At the r2SCAN+rVV10 level, the reaction SiH(NMe2)3 → SiH(NMe2)2* + NMe2* (dissociative adsorption) on pristine amorphous InGaZnO4 (1.16 nm² supercell) (remark: not checked against measurements; includes a rearrangement of the surface; one patch of a glass that a learned potential made) shows an adsorption energy E_ads of the reactant (negative = exothermic) of -2.86 eV.

At the r2SCAN with semicore states level, an O atom (bonded to 2 In and 1 Zn at 1.92 to 2.07 Å) in amorphous indium zinc oxide with an atomic In:Zn ratio of 5:1 (non-defective cell, melt-quench realization 4) (remark: such values missed their lab check; a learned potential made the glass) shows a ¹⁷O C_Q of 4.90 MHz.

At the PBE0-D3(BJ)/SMD//B3LYP-D4 level, the cleavage of the Ti–O bond of the titanium silicate cluster model Ti(OH)3-OSi(OH)3 by OH⁻ in water (hydrolysis reaction, 3 additional explicit waters, etchant concentration 1 mol/L) (remark: this method missed its lab check; the vibrations don't confirm a saddle; the metal has fewer neighbors than in many solids, so may react far more easily than its film; the metal may hold too few waters; ωB97M-V's barriers on metals are below measured ones; forms with a further bridge, which can be much lower, were left out) shows a ΔG‡(25 °C, largest rise from reactants or any earlier minimum) of 39.5 kJ/mol and a base-10 logarithm of the per-bond Eyring rate in s⁻¹ at 25 °C and an etchant concentration of 1 mol L⁻¹ of 5.9.

According to HSE06 ΔSCF on r2SCAN+rVV10 geometries, a Cl atom (bonded to Cl, and to Ti of the surface) of intact adsorbed Cl2 on bare anatase TiO2(101) (coverage 0.86 per nm²) (remark: not checked against measurements; less sure, as electrons probably drifted into a level that the hole pulls down) has a Cl 2p3/2 binding energy shift relative to Cl bonded to Cl in gas-phase Cl2 of -0.93 eV.

According to rev-vdW-DF2, dissociation of adsorbed HCl into Cl* and H* on Rh(211) at a Cl precoverage of 5.6 nm⁻² (surface cell area 1.07 nm²) (remark: not checked against measurements) has an energy of reaction with all species adsorbed separately of -0.53 eV.

According to PBEsol + harmonic transition-state theory on rescaled r2SCAN geometries and vibrations, F interstitial migration in Ta2C in P-3m1, no. 164 (slowest axis ∥ [001]) (remark: not checked against measurements; one saddle of the network is mostly a move of host atoms, with an assumed prefactor) has a log10 of the diffusion coefficient in m²/s at 100 °C of -75.4, a log10 of the diffusion coefficient in m²/s at 400 °C of -44.1, a log10 of the diffusion coefficient in m²/s at 800 °C of -29.6, an apparent activation energy of the diffusion coefficient at 400 °C of 5.20 eV and a log10 D_0 (D_0 in m²/s, T = 400 °C) of -5.1.

According to ωB97M-V//ωB97X-D3(BJ), the reactant complex of the gas-phase abstraction NbH3Cp2 + NH2 → NbH2Cp2 + NH3 (spin multiplicity 2) (remark: not checked against measurements) has a H(298 K) − ΣH(free reactants, 298 K) of -14.7 kJ/mol.

At the optB86b-vdW on r2SCAN geometries level, Ga interstitial migration in RuSi in Pm-3m, no. 221 (remark: not checked against measurements; sensitive to the numerical settings) shows a migration barrier in all three dimensions of 1.18 eV, a formation energy of the highest transition state for Ga migration, referenced to bulk Ga of 7.40 eV and a migration barrier for purely interstitial diffusion, without occupying a host lattice site of 1.26 eV.

According to PBEsol on HSE06 geometries, Al on Y's site in cubic Y2O3 in Ia-3 (charge +1, spin 1/2, on the Y site with 6 O at a mean 2.28 Å, about C1 symmetry, nucleus: Y with 6 O at 2.21 to 2.35 Å, 2.32 Å from the atom with the most spin) has a Voronoi spin population of the atom of -0.006 electrons.

At the transition-state theory on PBEsol with r2SCAN+rVV10's prefactor level, a single Ag atom adsorbed on monolayer WS2 (remark: the same calculation in r2SCAN+rVV10 missed its lab check on barriers; only a scale, as the barrier is under 3 kT) shows a single-path hopping rate in the most favourable direction at 25 °C of 5.9e+10 s⁻¹, a single-path hopping rate in the most favourable direction at 100 °C of 1e+11 s⁻¹, a single-path hopping rate in the most favourable direction at 250 °C of 1.8e+11 s⁻¹ and a single-path hopping rate in the most favourable direction at 400 °C of 2.6e+11 s⁻¹.

At the r2SCAN+rVV10//rev-vdW-DF2 level, the Al(C2H5)3Cl* → Al(C2H5)3* + Cl* step on the (001) face of Al/Cu-terminated η2-CuAl, indexed with b < c < a (remark: the same calculation in rev-vdW-DF2 missed its lab check; only an estimate, as no saddle converged) shows an activation energy (E_a) relative to the adsorbed reactant state of 0.87 eV.

According to DFT-HSE06, the Be-Ti pair (BeGa–TiGa) in beta-Ga2O3 (lowest-energy configuration for each charge state) (remark: the supercell may bias an open shell's anisotropy; not checked against measurements) has a lowest diagonal component of the elastic dipole tensor in its principal axes, for charge state -1 and a Fermi level at the valence band edge (positive if it swells the crystal) of -5.5 eV, a median eigenvalue of P_ij for q = -1 and E_F = E_v (positive = lattice expansion) of -4.4 eV and a most positive principal value of the elastic dipole tensor for charge state -1, Fermi level pinned at the VBM (positive for an expansive defect) of -3.8 eV.

At the r2SCAN+rVV10 level, an isolated Al adatom at the A-type step (square microfacet) of Mg(0001) (remark: the adatom is metastable, as it's lower once it enters or rearranges the surface) shows a nearest-neighbour distance to Mg at the foot of the step of 2.79 Å and a magnitude of the Hirshfeld spin moment at the step's foot of 0.00 Bohr magnetons.

At the PBEsol on HSE06 geometries level, the Hf-Zn pair (HfAl–ZnAl) in α-Al2O3 in R-3c, no. 167 (charge +1, spin 1/2, about C1 symmetry, nucleus: O with 3 Al at 1.88 to 1.99 Å and 1 Zn at 1.95 Å, with the most spin) (remark: HSE06, which gave the structure, may spread the hole too far) shows a ¹⁷O A_iso of -15.1 MHz, an anisotropic part b of the ¹⁷O hyperfine interaction (A∥ = a_iso + 2b) of -40.2 MHz, a C_Q(¹⁷O) of -5.43 MHz and a Voronoi spin population of the atom of 0.248 electrons.

According to LAK on r2SCAN geometries, an O atom (bonded to 1 In and 2 Ga at 1.80 to 2.07 Å) in amorphous indium gallium oxide with an atomic In:Ga ratio of 1:5 (non-defective cell, melt-quench realization 8) (remark: such values missed their lab check; a learned potential made the glass) has a ¹⁷O C_Q of 4.59 MHz.

At the PBEsol on r2SCAN+rVV10 geometries level, the TiN/o-Hf0.5Zr0.5O2/TiN stack in short circuit ((001)-oriented Pca2_1 film, Ti-terminated (111) electrodes) (8 cation planes thick, ordered alloy, rock-salt TiN strained to fit the film, abrupt single-domain model, polarization counted from cubic fluorite, with Ru in place of the metal of the electrode's first plane at its top interface, at the top electrode) (remark: the same calculation in r2SCAN+rVV10 missed its lab check; includes any change in the interface's bonding) shows an electron barrier change ΔΦ_n upon polarization switching (away from the electrode minus toward it) of -1.24 eV.

According to r2SCAN on HSE06 geometries, the Ge-N pair (Ge_Ga–N_i) in GaN (charge +1, spin 1/2, about C1 symmetry, nucleus: N with 4 Ga at 1.93 to 1.96 Å, 2.83 Å from the atom with the most spin) has a ¹⁴N quadrupole coupling constant e²qQ/h of -0.47 MHz and a Voronoi spin population of the atom of 0.043 electrons.

At the LAK on r2SCAN geometries level, an O atom (bonded to 1 In and 2 Ga at 1.89 to 2.17 Å) in amorphous indium gallium oxide with an atomic In:Ga ratio of 1:1 (non-defective cell, melt-quench realization 8) (remark: such values missed their lab check; a learned potential made the glass; the sign means little, as η is near 1) shows a ¹⁷O C_Q of -4.16 MHz.

At the HSE06 on r2SCAN+rVV10 geometries level, tetragonal P42/nmc Hf0.5Zr0.5O2 with La and W substituting 12.5% and 6.25% of the cations, respectively (0 GPa, Hf13Zr13La4W2O64 quasirandom supercell, single configuration) (remark: the same calculation in r2SCAN+rVV10 missed its lab check; the tetragonal cell is distorted, and is tetragonal only on average) shows an energy relative to the polar o-phase (Pca2_1) of -43.4 meV per formula unit.

At the DD-RSH-CAM level, a substitutional Nb impurity at the Al site (NbAl) in MgAl2O4 spinel shows a maximum stable charge state, q_max of 2 e and a lowest thermodynamically stable charge state of -1 e.

According to rev-vdW-DF2 on r2SCAN+rVV10 geometries, the reaction Al-N + H2S → Al-SH + H-N of one molecule with one Al-N bond in amorphous-phase AlN (for one 1.9 Å bond chosen as representative, with 4 N around the Al under attack and 4 Al around the leaving N, at 112°, 116° and 121° to the bond) (remark: the same calculation in r2SCAN+rVV10 missed its lab check on reaction energies; a learned potential made the glass; other bonds change too; the search is unsure in glasses with a metal; the molecule falls apart with no barrier; the attacked bond doesn't fully break) has a ΔE_rxn (vs. free molecule + empty glass, negative = favourable) of 3.61 eV.

According to HSE06 ΔSCF on r2SCAN+rVV10 geometries, a Ta atom (in C6H19N3OTa; bonded to 3 N and O, and to 2 O of the surface) of the adsorbed product of the step O-Ta(NMe2)4* + H2O → O-Ta(NMe2)3(OH)* + HNMe2 (earlier: Ta(NMe2)5 binds at O-H and loses NMe2 as HNMe2) on OH-terminated amorphous Ta2O5 (4.7 OH nm⁻²) (coverage 0.79 × 10¹⁴ cm⁻²) (remark: its lab check passed, but had no case like this; one small patch, and a learned potential made the glass; the surface is metastable, as it has a lower form; its calibration, in a metal, may not carry over; the product may have lower forms; less sure for a transition metal in a compound) has a binding energy E_b of the tantalum 4f7/2 level with respect to the vacuum level of the surface without adsorbates (calibrated to one measured line) of 29.82 eV.

According to r2SCAN + transition-state theory with a kT/h prefactor, a defect-free O site near the interface of GeO2 on the Ge(001) substrate (0.6 Å into the amorphous GeO2 from interface 1, total charge +1, reaction: H in a bond of the channel → H on the interface's O) (remark: one path at one site in one model; an end point may not be fully relaxed; more than one step, with one saddle converged; not checked against measurements) has a log10(k_reverse [s⁻¹]) at 125 °C, incl. ZPE of -10.0 and a log10(k_reverse [s⁻¹]) at 400 °C, incl. ZPE of -0.4.

At the rev-vdW-DF2 level, dissociation of adsorbed AlF2 into AlF* and F* on Al-terminated Ni2Al3(10-11) (remark: this method puts whole depositions too far uphill) shows an energy of reaction with all species adsorbed separately of -0.25 eV.